Simulation summary

formula; case; method; remark; result
wurtzite gallium nitride; V_Ga–F_N complex, lowest-energy configuration for each charge state; DD-r2SCAN; not checked against measurements; "lowest principal value of the elastic dipole (positive if it expands the crystal) (charge -1, Fermi level at the valence band top) 5.1 eV; middle principal value of the elastic dipole (positive if it expands the crystal) (charge -1, Fermi level at the valence band top) 5.1 eV; highest principal value of the elastic dipole (positive if it expands the crystal) (charge -1, Fermi level at the valence band top) 6.4 eV"
cubic yttrium oxide; In_i center, at the lowest point of the migration energy curve; DFT-PBEsol; not checked against measurements; "lowest principal value of the elastic dipole (positive if it expands the crystal) (charge +3, Fermi level at the valence band top) 10.3 eV; middle principal value of the elastic dipole (positive if it expands the crystal) (charge +3, Fermi level at the valence band top) 10.3 eV; highest principal value of the elastic dipole (positive if it expands the crystal) (charge +3, Fermi level at the valence band top) 12.4 eV"